Crystal & Symmetry & System & Method & Remark & Result \\
\hline
gas-phase reaction RhCl(PF3)2 + HCOOH → Rh(HCOO)(PF3)2 + HCl & - & - & ωB97X-D3(BJ) & - & d(Rh-Cl) for the reacting bond of reactant 1 2.26 Å; BO_Mayer(Rh–Cl) of the reacting bond in reactant 1 0.86; Hirshfeld charge q_Rh in reactant 1 0.13 e; length of the reacting H–O bond in the second reactant 0.97 Å; Mayer bond order of the reacting H-O bond in the second reactant 0.95 \\
otherwise hydrogen-terminated Si(110) surface & - & band of the bend of SiH bonded to three Si (2 modes per cell) at the reacting site after the step NH3(g) → NH2* + H* (at two bonded surface atoms (bare Si and bare Si)), A_cell = 1.3 nm² & r2SCAN+rVV10 & the product may have lower forms & harmonic vibrational frequency of the band's lowest mode 618 cm^-1; max. harmonic freq. in the band 631 cm^-1 \\
neon–sulfur neutral-atom pair in isolation & - & lowest-energy state found, with respect to the isolated atoms & scalar-relativistic LDA & not checked against measurements & interaction potential at an internuclear distance of 0.1 Å 11819.4 eV; interaction potential at an internuclear distance of 0.125 Å 8295.4 eV; interaction potential at an internuclear distance of 0.15 Å 6121.5 eV; interaction potential at an internuclear distance of 0.2 Å 3621.7 eV; interaction potential at an internuclear distance of 0.25 Å 2281.2 eV; interaction potential at an internuclear distance of 0.3 Å 1510.7 eV \\
dissociative (e,2e) ionization of gas-phase GaCl(OH2) to H2O⁺ and neutral GaCl & - & - & r2SCAN-D4//ωB97X-D3(BJ) & not checked against measurements & thermodynamic threshold energy at 0 K 12.68 eV \\
gas-phase dissociative ionization e⁻ + Ir(allyl)(CO)2 → Ir(allyl)(CO)⁺ + CO + 2 e⁻ & - & - & B2GP-PLYP-D3(BJ)//ωB97X-D3(BJ) & not checked against measurements & thermodynamic threshold energy at 0 K 10.27 eV \\
thermal ALD of Ni2Si on Ni-terminated δ-Ni2Si(100) (axes b < a < c) from Ni(iPr-amd)2, then SiH4, then H2 & - & doses: 10 Pa for 2 s then 100 Pa for 10 s then 100 Pa for 10 s, with 5 s purges, iPr-amd: N,N'-diisopropylacetamidinate & a mean-field microkinetic model on r2SCAN+rVV10//rev-vdW-DF2 (worse than guessing on published processes) & this model missed its lab check; growth from the precursor alone may be false; the model has no sink for the precursor's carbon, so any that stays limits growth; saturation is unsure, as dense layers rebuild the surface; unlimited, CVD-like growth from an endless supply of gas, off the film's composition, with solid C favoured; the precursor alone deposits more if its residues can form a compound & net Ni GPC at 300 °C 1.5 atoms/nm²; net Si GPC at 300 °C 3.1 atoms/nm²; net Ni GPC at 400 °C 17 atoms/nm²; net Si GPC at 400 °C 35 atoms/nm² \\
GaAs(100)-(2×2), ending in As dimers with one H each & - & band of the bend of AsH bonded to As and two Ga (the lower in wavenumber of 2 such; 4 modes per cell), A_cell = 1.3 nm² & r2SCAN+rVV10 & not checked against measurements & infrared intensity I⊥ (per cell, field perpendicular to the surface plane) 0.2 km/mol \\
amorphous TiO2 with 4.1 OH per nm² & - & reaction C3H9OSi* + H2O → C3H10OSi + OH* at a full inhibitor layer of (dimethylamino)trimethylsilane (bound by SiMe3(NMe2) + H* → SiC3H9* + C2H7N; 3.4 per nm²), 1.46 nm² cell & r2SCAN+rVV10 & one patch of a glass that a learned potential made & Bader charge on the reacting Ti atom in the transition state 2.32 e; Bader charge on the reacting H atom in the transition state 0.64 e \\
O vacancy in a stack of orthorhombic Hf0.5Zr0.5O2 between W(001) electrodes with 6.0 more O per nm² & - & o-Hf0.5Zr0.5O2, interface 1, distance to outer electrode plane 4.6 Å, first shell 2 Hf + 1 Zr, 7.5×10¹³/cm² & HSE06 & one site in one model; not checked against measurements & formation energy at the Fermi energy of the electrode, using the O2 molecule as the chemical potential reference 5.38 eV; gettering energy of this site's O into interior interstitial sites of the electrode (negative = favorable) 5.66 eV; energy to move O from this site to the nearer interface (negative if favorable) 1.50 eV \\
aqueous conversion of [Ba(HPO4)(H2O)8] (capped square antiprismatic, singlet, ligand bound by 1 phosphoryl O, protonated at phosphoryl O) to [Ba(HPO4)(H2O)7] (dodecahedral, singlet, ligand bound by 1 phosphoryl O, protonated at phosphoryl O) & - & balanced by liquid water; ligand, in any protonation state: phosphate & LC-ωPBE-D3(BJ)/SMD//B3LYP-D4 with no outer waters & not checked against measurements & standard ΔG at 25 °C -11.6 kJ/mol \\
the transition state of the gas-phase ligand exchange MoF6 + AlH(CH3)2 → MoHF5 + Al(CH3)2F & - & singlet path, step 1 of 2 & ωB97X-D3(BJ) & - & length of the Mo–F bond that is cleaved in the reaction 1.90 Å; MBO(Mo–F) for the bond broken during the reaction 0.64; length of the Al–H bond that is cleaved in the reaction 1.61 Å; MBO(Al–H) for the bond broken during the reaction 0.84; separation of the molybdenum and hydrogen atoms between which the reaction forms a bond 3.02 Å; molybdenum-hydrogen bond order from Mayer analysis for the bond that the reaction forms 0.11 \\
Rh4Pb5 & Fmmm & r2SCAN structure, axes a < b < c & HSE06 & - & product of bulk resistivity and electron mean free path for current along a, with constant mean free path 34.7 ×10⁻¹⁶ Ω m²; ρλ along the b axis at constant λ 33.9 ×10⁻¹⁶ Ω m²; ρ₀λ product along c (constant mean free path approximation) 19.4 ×10⁻¹⁶ Ω m²; ρλ product (constant mean free path, from the direction-averaged conductivity) 27.3 ×10⁻¹⁶ Ω m² \\
bare (001) surface of C54-TiSi2 & - & Si atom (in Cl2HSi; bonded to H and 2 Cl, and to Si of the surface) of reacted SiHCl3 (split into Cl2HSi (on Si and Ti) and Cl (on Ti)), at a coverage of 0.64/nm² & RPBE ΔSCF on r2SCAN+rVV10 geometries & not checked against measurements; the thin slab distorts; the surface is metastable, as it has a lower form; other products may be lower & shift in silicon 2p3/2 binding energy, after addition of the substrate's work function before adsorption, from that of silicon bonded to H and 3 Cl in SiHCl3 vapour -4.08 eV \\
hydroxylated hexagonal La2O3(0001) (10.0 OH/nm²) & - & surface O atom (bonded to H and 3 La, and to Hf of the adsorbate; donating an H bond to N; 0.1 Å below the adsorbate-free surface's top heavy atom) beside the adsorbed product of the step O-H* + Hf(NMe2)4 → O-Hf(NMe2)3* + HNMe2, at a coverage of 0.83/nm² & PBEsol ΔSCF on r2SCAN+rVV10 geometries & its lab check passed, but had no case like this; one of several forms of this termination; the surface is metastable, as it has a lower form; the substrate's O line converged slowly; the product may have lower forms; a little less sure, as it converged slowly & XPS chemical shift of O 1s from the substrate component 1.84 eV \\
atomic Cl adsorbed on Mo(110), with half a layer of O in threefold hollows (2×1) & - & surface coverage 0.89 /nm² & r2SCAN+rVV10 & - & E_def(surface) 0.19 eV; adsorbate-surface interaction energy relative to the deformed fragments -4.16 eV; dispersion component of the adsorption energy from the nonlocal correlation functional -0.21 eV; ZPE change on adsorption 0.04 eV; largest harmonic wavenumber of the adsorbed species 295 cm^-1 \\
TiN(100) (clean surface) & - & Mo(C6H6)2 adsorbed on a full inhibitor layer of acetic acid (bound by AcOH → C2H3O2* + ½ H2; 5.6 per nm²), less one molecule per cell,, slab cell with a surface area of 1.78 nm² & r2SCAN+rVV10 & - & d_min(C_molecule–Ti_surface) 3.25 Å; vertical position of the precursor's Mo atom relative to the topmost non-hydrogen atom of the unperturbed layer, positive above 1.0 Å; net Bader charge on the adsorbed molecule 0.11 e \\
B2 Ir3 Lu1 & P6/mmm & - & RPBE + Boltzmann transport & the same calculation in r2SCAN missed its lab check; the phonons aren't converged; the lattice has imaginary phonons at 295 K in one or more functionals; the mean free path is too short for Boltzmann transport to be reliable & phonon-limited electrical resistivity along a at 673 K 273 μΩ cm; ρph along the c axis at 673 K 61.6 μΩ cm; direction-averaged phonon-limited resistivity at 673 K 127 μΩ cm \\
amorphous InGaZnO4 with a surface OH density of 6.9 nm⁻² & - & C atom (in C5H8InO3; bonded to H and 2 C) of the adsorbed product of the step O-In(acac)2* + H2O → O-In(OH)(acac)* + Hacac (earlier: In(acac)3 binds at O-H and loses acac as Hacac), at a coverage of 0.86/nm² & r2SCAN ΔSCF on r2SCAN+rVV10 geometries & its lab check passed, but had no case like this; one small patch, and a learned potential made the glass; the surface is metastable, as it has a lower form; the product may have lower forms & C 1s XPS binding energy referred to the vacuum level of the surface before adsorption and calibrated to a single measured peak 288.86 eV \\
amorphous SiO2 with 4.1 OH per nm² & - & reaction O-H* + MoO2Cl2 → O-MoO2Cl* + HCl at a full inhibitor layer of benzotriazole (bound by benzotriazole + OH* → C6H4N3* + H2O; 2.1 per nm²), less one molecule per cell,, 1.45 nm² cell, gas at 10 Pa & transition-state theory on r2SCAN+rVV10 & not checked against measurements; one patch of a glass that a learned potential made; the reference layer relaxed to a lower form; the slab has a lower form; with estimated vibrations & log10 of the net turnover frequency in s⁻¹ at 250 °C, neglecting competing reactions -2.3; log10 of the net turnover frequency in s⁻¹ at 400 °C, neglecting competing reactions -1.9; log10 of the net turnover frequency in s⁻¹ at 550 °C, neglecting competing reactions -1.6 \\
unsupported 5-cation-layer HfO2 (111) slab cleaved from the monoclinic P21/c phase & - & 1×2 in-plane supercell, unpassivated & r2SCAN+rVV10 & the same calculation in HSE06 missed its lab check; the k-mesh can miss a band edge & depth of the bulk valence band maximum below the average of the two surface vacuum levels 7.37 eV \\
bare tungsten(110) & - & HfCl4 adsorbed on a full inhibitor layer of pyridine (bound by pyridine → C5H4N* + ½ H2; 4.7 per nm²), less one molecule per cell,, surface cell area 1.48 nm², p = 10 Pa & transition-state theory on optB88-vdW//r2SCAN+rVV10 & not checked against measurements; the inhibitors move aside, over an unknown barrier; with estimated vibrations & log10(θ) at adsorption-desorption equilibrium for the intact molecule, 250 °C, reactions ignored 0.0 \\
γ2-CoZn13 & - & r²SCAN geometry, cell setting with c < b < a & PBEsol + Boltzmann transport with a constant mean free path & the same calculation in r2SCAN missed its lab check & direction-averaged initial slope dρ_H/dB of the ordinary Hall resistivity at 295 K (negative if electron-like) 1.49 ×10⁻¹⁰ m³/C \\
gaseous GeCl2(SMe2) & - & name: dichloro(dimethyl sulfide)germanium & ωB97X-D3(BJ) & - & zero-point energy correction 2.203 eV \\
Sc1 Si1 & Cmcm & Sc self-interstitial & r2SCAN + transition-state theory with r2SCAN vibrations & this method missed its lab check on diffusion in compounds; uses lower magnetic states in which it wasn't relaxed & log10(D_defect,a / cm² s⁻¹) at 300 °C -9.0 \\